Computed values

Zr3Tc2Ga3B [P63/mcm]
functional: r2SCAN meta-GGA
density: 8.03 g/cm³
energy above competing phases: 29 meV/atom
cohesive energy: 5.54 eV/atom
states at Fermi level: 0.40 per eV per atom

Pd3H2 [P-3m1], face: (0 0 1)
functional: r²SCAN, with faces that a learned potential relaxed and DFT didn't
formation energy of a 5 nm particle, from slabs that a learned potential relaxed and DFT didn't: 0.066 eV per atom

CsRbPtGe [Ama2]
functional: r²SCAN+rVV10
volume: 34.7 Å³/atom

orthorhombic calcium metaplumbate
functional: r2SCAN meta-GGA
density: 7.17 g/cm³
energy above competing phases: 17 meV/atom
cohesive energy: 4.63 eV/atom

GdNiAl4Ge2 [R-3m]
functional: r2SCAN meta-GGA
volume: 18.6 Å³/atom

TiMnAs [P-62m]
functional: r2SCAN meta-GGA
density: 6.70 g/cm³
energy above competing phases: 25 meV/atom
cohesive energy: 4.33 eV/atom
states at Fermi level: 0.52 per eV per atom

Ba paired with O in Al1Ga17In18N36 of 4 nm thickness
functional: HSE06 with charge correction, with the valence edge from PBE+U shifted to HSE06
level above the valence edge: 0.7113 eV

KIr2As2(001) surface [I4/mmm], another cut
functional: r2SCAN meta-GGA
surface energy: 0.49 J/m2